DFT results

protolytic cleavage of a ligand from HfI4 by HN(CH3)2 yielding Hf(N(CH3)2)I3 and HI in the gas phase | PBE0-D3(BJ)//ωB97X-D3(BJ) (remark: the same calculation in ωB97M-V missed its lab check on activation energies; the saddle lies below the separated products) | H(TS) − H(separated reactants) at 298 K on the singlet (S = 0) surface: 43.0 kJ mol⁻¹
cubic BN [F-43m, #216], copper atom occupying a boron lattice site, charge 0, S = 1, approximately C2v symmetry | PBEsol on HSE06 geometries | summed spin population Σρ(B): 0.07 electrons | summed spin population Σρ(Cu): 0.68 electrons | summed spin population Σρ(N): 1.25 electrons
bare hexagonal La2O3(0001), reaction LaCl3(py)* + pyridine(g) → LaCl3(py)2* (py = pyridine) at a top La atom (originally bonded to 6 O), 1.20 nm² cell | rev-vdW-DF2//r2SCAN+rVV10 (remark: not checked against measurements; a state may be metastable) | reaction energy of ligand uptake: -0.19 eV
GaN(10-10), with one NH2 on each top Ga and one H on each top N, etch step *Ga + *NH + HF(g) + NH3(g) → *Ga-F + *NH-H + NH3(g) (HF splitting its H-F bond over Ga and NH, with NH3 as the proton's relay), 0.99 nm² cell | rev-vdW-DF2//r2SCAN+rVV10 (remark: not checked against measurements; a barrierless path may exist; a higher saddle may lie on the way; other bonds change too; the saddle covers only a later part of the step) | activation barrier from an intermediate: 0.61 eV | transition state energy E_TS referenced to the free reactants: -0.68 eV | overall activation energy (maximum energy rise from any state to any later state, desorption included): 1.34 eV
single Sb atom adsorbed at a close-packed step of Ni(100) | transition-state theory on r2SCAN+rVV10 with RPBE's prefactor (remark: this method missed its lab check on barriers) | adatom jump rate per path on the terrace at 25 °C: 0.046 s⁻¹ | adatom jump rate per path on the terrace at 100 °C: 26 s⁻¹ | adatom jump rate per path on the terrace at 250 °C: 37000 s⁻¹ | adatom jump rate per path on the terrace at 400 °C: 2e+06 s⁻¹
non-crystalline In–Ga–Zn oxide with [In]:[Ga]:[Zn] = 3:1:2, In atom (bonded to 5 O; 3.87 Å from the defect) at interstitial H (charge +1; as a hydroxyl; nearest metals Zn at 2.4 Å, In at 2.5 Å, Zn at 2.7 Å, In at 2.8 Å and Ga at 2.8 Å) | r²SCAN (remark: such values missed their lab check, which had only other elements; a learned potential made the glass) | ¹¹⁵In NMR quadrupolar coupling parameter C_Q: -124 MHz | EFG asymmetry parameter η: 0.56
Si–Si oxidation by HO2⁻(aq) in silicon modeled as the SiH2(SiH3)-SiH3 cluster, 4 more waters included explicitly, 1 mol dm⁻³ etchant, oxidation proceeds stepwise | LC-ωPBE-D3(BJ)/SMD//B3LYP-D4 (remark: this method missed its lab check) | Gibbs free energy of activation ΔG‡ at 25 °C for the greatest climb from the reactants or any previously reached minimum: 73.7 kJ mol⁻¹ | log10 of the reaction rate per bond in 1/s from the Eyring equation at 25 °C with 1 M etchant: -0.1
reaction Ru(C2H5)Cp(CO)2* → Ru(C2H5)(CO)2* + (Cp)* on Ru(0001) precovered with 3.1 C2H5 per nm², simulation cell of 1.59 nm² in the surface plane | harmonic transition-state theory on r2SCAN+rVV10//rev-vdW-DF2 (remark: the same calculation in rev-vdW-DF2 missed its lab check on clean surfaces' barriers; the barrier may be too high, as the path starts above the reactants' lowest state; the path may rise further; only an estimate, as no saddle converged; may be too fast, as any rise to the separated fragments isn't counted) | lg(k_fwd/s⁻¹) at 200 °C: 5.2 | lg(k_fwd/s⁻¹) at 300 °C: 6.7 | lg(k_fwd/s⁻¹) at 400 °C: 7.7
zinc monoxide, arsenic replacing oxygen (As_O), total magnetic moment 0 μB for q = +3 and 1 μB for q = +2 | HSE06 (remark: it has rearranged away from the named sites; the same atoms are lower as another defect; one charge is never the lowest (negative U)) | mass-weighted atomic displacement between the relaxed +3 and +2 charge states: 13.57 amu^½ Å | largest shift in atomic position between the relaxed +3 and +2 charge states: 1.01 Å
clean Ta(110), reaction Si2H6 → SiH3* + SiH3* (dissociative adsorption), 1.23 nm² slab cell | RPBE//r2SCAN+rVV10 (remark: not checked against measurements) | reaction energy relative to the separated reactants, product at the best site found: -2.95 eV
CH3C/NiAl(100) adlayer system with Al termination, simulation cell of 1.0 nm² in the surface plane | r2SCAN+rVV10//rev-vdW-DF2 (remark: not checked against measurements) | mean reaction energy per adsorbate for forming the adlayer from CH4(g) and H2(g), at 1.0 nm⁻²: 1.60 eV | mean reaction energy per adsorbate for forming the adlayer from CH4(g) and H2(g), at 2.0 nm⁻²: 1.63 eV | mean reaction energy per adsorbate for forming the adlayer from CH4(g) and H2(g), at 3.0 nm⁻²: 1.78 eV | mean reaction energy per adsorbate for forming the adlayer from CH4(g) and H2(g), at 4.0 nm⁻²: 2.01 eV | mean reaction energy per adsorbate for forming the adlayer from CH4(g) and H2(g), at 5.0 nm⁻²: 2.13 eV | mean reaction energy per adsorbate for forming the adlayer from CH4(g) and H2(g), at 6.0 nm⁻²: 2.19 eV
gas-phase dissociation Sc(vinyl)3⁻ (rearranged) → Sc(vinyl)2 + C2H3⁻ | ωB97M-V//ωB97X-D3(BJ) (remark: not checked against measurements) | dissociation energy D_0: 3.12 eV